| crystal | symmetry | method | result |
|---|---|---|---|
| PdSnTe | Pca21, no. 29 | DFT (r2SCAN) | interband ε2 at 3 eV 19; interband ε2 at 5 eV 6.4 |
| HfNiRhIn | F-43m | DFT (r2SCAN) | interband ε2 at 3 eV 12; interband ε2 at 5 eV 11 |
| Pt9Sn2Sb | P4/mmm, no. 123 | DFT (r2SCAN) | interband ε2 at 3 eV 21; interband ε2 at 5 eV 9.5 |
| Ca4MgAl2 | R-3m, no. 166 | DFT (r2SCAN) | interband ε2 at 0.5 eV 46; interband ε2 at 0.75 eV 38; interband ε2 at 1 eV 31; interband ε2 at 1.25 eV 17; interband ε2 at 1.5 eV 20; interband ε2 at 2 eV 11 |
| Sc2Ni2Ga3 | C2/m | DFT (r2SCAN) | interband ε2 at 3 eV 12; interband ε2 at 5 eV 9.5 |
| Ni2Pd | I4/mmm | DFT (r2SCAN) | interband ε2 at 3 eV 11; interband ε2 at 5 eV 5.3 |
| La2IrZn3Ge4 | P-4m2, no. 115 | DFT (r2SCAN) | interband ε2 at 3 eV 12; interband ε2 at 5 eV 9.8 |
| SrAg2Al5 | Immm, no. 71 | DFT (r2SCAN) | interband ε2 at 0.5 eV 29; interband ε2 at 0.75 eV 24; interband ε2 at 1 eV 18; interband ε2 at 1.25 eV 22; interband ε2 at 1.5 eV 32; interband ε2 at 2 eV 32 |
| La2Rh5Cu2Sb | P4/mbm, no. 127 | DFT (r2SCAN) | interband ε2 at 3 eV 14; interband ε2 at 5 eV 11 |
| SrRhBi2 | Immm, no. 71 | r²SCAN+rVV10 | interband ε2 at 3 eV 9.3; interband ε2 at 5 eV 8.0 |
| Y2Ni4GeP3 | P4mm | DFT (r2SCAN) | interband ε2 at 3 eV 11; interband ε2 at 5 eV 8.4 |
| La2NiRhBi4 | P-4m2, no. 115 | r²SCAN+rVV10 | interband ε2 at 3 eV 9.3; interband ε2 at 5 eV 9.3 |
| ScRuGe | Pnma | DFT (r2SCAN) | interband ε2 at 3 eV 15; interband ε2 at 5 eV 9.6 |
| Mg8Ag6Sn | R-3, no. 148 | DFT (r2SCAN) | interband ε2 at 3 eV 9.1; interband ε2 at 5 eV 2.4 |
| Zr2FeIr | P4/mmm, no. 123 | DFT (r2SCAN) | interband ε2 at 0.5 eV 65; interband ε2 at 0.75 eV 45; interband ε2 at 1 eV 34; interband ε2 at 1.25 eV 27; interband ε2 at 1.5 eV 23; interband ε2 at 2 eV 18 |
| Ca2Ag3Ge | Fmmm, no. 69 | DFT (r2SCAN) | interband ε2 at 3 eV 5.7; interband ε2 at 5 eV 4.2 |